First-principles data

When wurtzite AlN with Be on 8.33% of the cation sites and Ge on 8.33% of the cation sites (stress-free, one quasi-random Al40Be4Ge4N48 cell) is calculated with r2SCAN+rVV10, the effective coordination number (ECN) of N is 4.0 and the mean bond length around N is 1.878 Å. We ran harmonic transition-state theory on rev-vdW-DF2 on the reaction Al(N(CH3)2)* + H* → Al* + HN(CH3)2* on Al/Ir-terminated IrAl(110) (remark: this method missed its lab check on barriers; the saddle has no imaginary mode on a rigid slab; the saddle is only one stage's, and another may be higher; DFT didn't follow the whole path) and found that its log10(kf/s⁻¹) at 200 °C, per site at unit coverages is -3.0, its log10(kf/s⁻¹) at 300 °C, per site at unit coverages is -0.5, its log10(kf/s⁻¹) at 400 °C, per site at unit coverages is 1.3 and its log10(k_rev/s⁻¹) at 300 °C, per site at unit coverages is 9.2. When the etch reaction YF3(s) + 2 Hhfac(g) → YF(hfac)2(g) + 2 HF(g) of bulk YF3 (Pnma) is calculated with HSE06-D3(BJ)//r2SCAN+rVV10 (remark: only r2SCAN+rVV10 has a lab check's verdict), the ΔE_rxn per atom removed (overall reaction) is 3.08 eV. We ran scalar-relativistic r2SCAN on an isolated pair of neutral Ne and Ti atoms (lowest electronic state found, the interaction energy over the bare nuclei's repulsion) (remark: not checked against measurements; r2SCAN's free Ti atom has a configuration that isn't the lowest in CCSD(T)) and found that its screening function Φ(R = 2.2 Å) is 0.000194, its screening function Φ(R = 2.4 Å) is 0.000103, its screening function Φ(R = 2.6 Å) is 5.61e-05 and its screening function Φ(R = 2.8 Å) is 2.92e-05. We ran r2SCAN+rVV10 on monoclinic (P21/c) Hf0.5Zr0.5O2 with Ba on 6.25% of the cation sites and compensating vacancies on 3.12% of the O sites (clamped to the polar phase's (001) plane at +2% biaxial strain, in its own lowest orientation, one quasi-random Hf15Zr15Ba2O62 cell) and found that its effective coordination number (ECN) of Ba is 5.7, its mean bond length around Ba is 2.546 Å, its effective coordination number (ECN) of Hf is 6.5, its mean bond length around Hf is 2.117 Å, its effective coordination number (ECN) of Zr is 6.4 and its mean bond length around Zr is 2.131 Å. We ran PBEsol on HSE06 geometries on a boron–iron defect pair (B_Si–Fe_i) in c-Si (charge 0, spin 3/2, about C3v symmetry, nucleus: Si with 1 B at 2.13 Å, 3 Si at 2.37 to 2.47 Å and 1 Fe at 2.56 Å, 2.56 Å from the atom with the most spin, mean of 3 alike) and found that its local spin population from Voronoi analysis is 0.024 electrons. When a regular Ga-O bond near the interface of amorphous HfO2 on amorphous InGaZn4O7 (2.1 Å into the amorphous InGaZn4O7 from interface 1, total charge 0, reaction: Ga-O + H2 → Ga-H + H-O) is calculated with r²SCAN (remark: one path at one site in one model; the products have a lower arrangement; not checked against measurements), the backward barrier is 0.32 eV and the total-energy change from initial to final state is -0.06 eV. We ran HSE06 on r2SCAN geometries on an O atom (neighbours Ga at 1.86 Å (which has 4 O), Zn at 2.07 Å (4 O), Ga at 2.18 Å (5 O), In at 2.27 Å (5 O); 2.53 Å from the defect) at an O vacancy (charge +1; the missing O was bonded to 1 In, 1 Ga and 1 Zn; nearest metals Ga at 1.8 Å, In at 2.1 Å, Zn at 2.7 Å, Zn at 3.0 Å and Ga at 3.4 Å) in InGaZnO4 (amorphous) (remark: a learned potential made the glass; this form is never the stable one in HSE06) and found that its l = 0 component of the spin population in the atom's PAW augmentation sphere is 0.012 electrons and its p-orbital spin population in the atom's PAW sphere is 0.068 electrons.